DFT results

When rhombohedral Pb<sub>2</sub>CdSn<sub>2</sub>S<sub>5</sub> (#166) ((0001) biaxial strain, ε = -1.5%) is calculated with r²SCAN (remark: without LO-TO splitting), the highest zone-center phonon is 247 cm⁻¹.
When tetragonal HfVSn (#139) is calculated with HSE03, the density of states within about 0.4 eV of the Fermi level is 0.494 states/eV per atom.
When V3S2 (I4/mmm) (at 6 GPa) is calculated with PBEsol+DMFT, the largest lasting moment of a d shell in the paramagnet is 0.160 μB, the largest instantaneous moment of a d shell is 1.828 μB and the mass enhancement of the quasiparticles is 1.252.
We ran SOGGA11 on Nb2O5 (C2/m) (-0.8% uniaxial strain along [100]) (remark: doubtful: it relaxed to a cell whose proportions differ from the given one's by over 8%) and found that its static dielectric constant is 47.0. Experimentally, unstrained Nb2O5 (amorphous) has a static permittivity of 41.4 (ac value).
When monoclinic ordered Sc<sub>3</sub>Pt<sub>2</sub>Al<sub>0.5</sub>Ga<sub>0.5</sub> (#12) is calculated with HSE06, the volume is 18.9 Å³ per atom.
We ran HSE06 on orthorhombic ordered Mg<sub>0.8</sub>Zn<sub>0.2</sub>S<sub>0.8</sub>Te<sub>0.2</sub> (#44) and found that its electron effective mass is 0.26 electron masses.
We ran PBEsol on hexagonal Cu<sub>3</sub>In (#194) and found that its formation energy is -0.01 eV per atom.
We ran r2SCAN+SOC on orthorhombic ordered W<sub>0.75</sub>Mo<sub>0.25</sub>C (#38) and found that its density of states within about 0.2 eV of the Fermi level is 0.152 states/eV per atom.
When LaNi4In (F-43m) is calculated with HSE06 (remark: without LO-TO splitting), the highest zone-center phonon is 258 cm⁻¹.
We ran PBEsol on B19 TiAu (Pmma) (-1% biaxial strain in the (100) plane) and found that its magnetic moment is 0.22 μB per atom.
We ran PBEsol on monoclinic ordered Cs<sub>0.5</sub>Rb<sub>0.5</sub>Br<sub>2</sub> (#12) and found that its shear modulus (Hill average) is 3.18 GPa, its Young's modulus (Hill average) is 8.67 GPa, its highest zone-centre vibration of the computed cell is 213.0 cm⁻¹, its energy of mixing from CsBr2 and RbBr2 in the C2/m structure is 2.322 meV/atom, its Poisson's ratio (Hill average) is 0.362 and its longitudinal speed of sound in a polycrystal is 2.043 km/s.
We ran r²SCAN on orthorhombic La<sub>3</sub>Y<sub>3</sub>Al<sub>2</sub>C<sub>2</sub> (#69) and found that its density is 4.873 g/cm³, its mean distance to the nearest neighbour is 2.719 Å, its lattice constant a is 9.852 Å, its lattice constant b is 10.16 Å, its lattice constant c is 10.37 Å and its mean distance from Y to its 2 nearest neighbours is 2.464 Å.
When tetragonal Ir<sub>3</sub>NiSi<sub>2</sub> (#115) is calculated with LDA, the density of states within about 0.4 eV of the Fermi level is 0.606 states/eV per atom.
When trigonal BeCd<sub>2</sub>Te<sub>3</sub> (#156) is calculated with PBEsol (remark: doubtful), the mean electronic relative permittivity is 8.466 and the long-wavelength refractive index (mean over directions) is 2.910.
When Ca2AgAuP2 (C2/m) is calculated with r2SCAN+D4 (remark: doubtful: it includes the strain energy of another functional's geometry), the formation energy is -0.91 eV per atom.
We ran LDA on tetragonal In<sub>2</sub>GaAl<sub>3</sub>Sb<sub>6</sub> (#115) (remark: doubtful) and found that its electron effective mass is 0.06 electron masses.
We ran PBEsol on monoclinic CaBiS<sub>3</sub> (#12) and found that its electron effective mass is 0.44 electron masses.
When orthorhombic Y<sub>2</sub>SeO<sub>5</sub> (#39) is calculated with r2SCAN+rVV10, the hole mass (harmonic mean over directions) is 1.947 m_e.
We ran HSE06 on rhombohedral K<sub>5</sub>AuBi<sub>2</sub> (#166) and found that its calculated band gap is 0.74 eV.
We ran optB88-vdW on Si2GeSn (Fmm2) (+1.5% uniaxial strain along [001]) and found that its calculated band gap is 0.00 eV.
We ran r2SCAN+rVV10 on Ag2ZnSiS2Se2 (Fmm2) and found that its hole mass (harmonic mean over directions) is 0.713 m_e.
When cubic ScNi<sub>5</sub> (#216) is calculated with PBEsol+DMFT, the largest lasting moment of a d shell in the paramagnet is 0.494 μB, the largest instantaneous moment of a d shell is 1.034 μB and the mass enhancement of the quasiparticles is 1.876.
When hexagonal barium oxide (#186) is calculated with r2SCAN+rVV10, the density is 5.325 g/cm³, the mean distance to the nearest neighbour is 2.561 Å, the lattice constant a is 4.452 Å, the lattice constant c is 11.14 Å and the mean distance from the Ba site to its 4 nearest neighbours is 2.593 Å. In experiments on BaO (rock salt, Fm-3m), the density is 5.992 g/cm³ (298 K, X-ray density).
We ran LDA on monoclinic H<sub>4</sub>SnP<sub>2</sub>F<sub>2</sub> (#12) (-3% biaxial strain parallel to (001), zero out-of-plane strain) and found that its energy relative to the unstrained cell is 9.279 meV/atom and its mean in-plane stress, positive in tension is -3.772 GPa.